DFT results

## CdHgZnTe3 (space group P3m1, trigonal)
MACE-MPA-0 (machine-learned potential) results
lowest zone-centre optic mode frequency (negative when imaginary): 25.20 1/cm

## MgTiO3 (space group C2/m, monoclinic), P on the O site (3-fold site), 1 in 18
DFT-PBE results
net spin magnetization integrated over the cell: 1 μ_B
largest on-site spin moment: 0.349 μ_B

## CoNiSi2 (space group P4/mmm), (110) surface, 7.8 Å film
DFT-PBEsol results
workfunction: 4.86 eV

## Cd2MnS3 (space group P3m1)
DFT-PBEsol results
remark: not the ground state
largest on-site spin moment: 4.614 μ_B